Ti [P63/mmc, hexagonal], Cl interstitial migration, rate-limiting saddle for diffusion confined to the (001) plane, Cl bonded to 6 Ti, with host Ti atoms pushed off their ideal sites by r²SCAN -> closest Cl-Ti contact 2.23 Å, Cl–vacancy distance (vacancy on the nearest ideal Ti site) 1.44 Å, chlorine hopping distance 1.41 Å